First-principles data

CaMgCoF$_6$ (P$\bar{3}$1c), at 300 K
functional: r²SCAN+U
phonon frequency below which 50% of the heat is carried: 66 cm-1
phonon frequency below which 90% of the heat is carried: 199 cm-1

ordered ZnSn$_{0.5}$Si$_{0.5}$P$_2$ (I$\bar{4}$), at 600 K
functional: r2SCAN
phonon frequency below which 50% of the heat is carried: 47 cm-1
phonon frequency below which 90% of the heat is carried: 78 cm-1

Gd$_2$HfO$_5$ (Pnma), at 600 K
functional: r2SCAN
phonon frequency below which 50% of the heat is carried: 45 cm-1
phonon frequency below which 90% of the heat is carried: 140 cm-1

La2NTeF (I-4m2), at 600 K
functional: r2SCAN
phonon frequency below which 50% of the heat is carried: 57 cm-1
phonon frequency below which 90% of the heat is carried: 322 cm-1

YMnTeO$_6$ (C2/c), at 600 K
functional: r²SCAN+U
phonon frequency below which 50% of the heat is carried: 75 cm-1
phonon frequency below which 90% of the heat is carried: 204 cm-1

LaYO$_2$Te (I4mm), at 600 K
functional: r2SCAN
phonon frequency below which 50% of the heat is carried: 74 cm-1
phonon frequency below which 90% of the heat is carried: 392 cm-1

Sr3CdPtO6 (R-3c), at 300 K
functional: r2SCAN
phonon frequency below which 50% of the heat is carried: 62 cm-1
phonon frequency below which 90% of the heat is carried: 165 cm-1

SrTiO$_3$ (P2$_1$/m), at 300 K
functional: r2SCAN
phonon frequency below which 50% of the heat is carried: 59 cm-1
phonon frequency below which 90% of the heat is carried: 315 cm-1

Na2Li2B2O5 (Cmcm), at 300 K
functional: r2SCAN
phonon frequency below which 50% of the heat is carried: 124 cm-1
phonon frequency below which 90% of the heat is carried: 291 cm-1

LiGeBO$_4$ (I$\bar{4}$), at 600 K
functional: r2SCAN
phonon frequency below which 50% of the heat is carried: 87 cm-1
phonon frequency below which 90% of the heat is carried: 185 cm-1

Lu$_2$GeO$_5$ (C2/c), at 300 K
functional: r2SCAN
phonon frequency below which 50% of the heat is carried: 45 cm-1
phonon frequency below which 90% of the heat is carried: 166 cm-1

SbOSe (C2), at 300 K
functional: r²SCAN+rVV10
phonon frequency below which 50% of the heat is carried: 40 cm-1
phonon frequency below which 90% of the heat is carried: 163 cm-1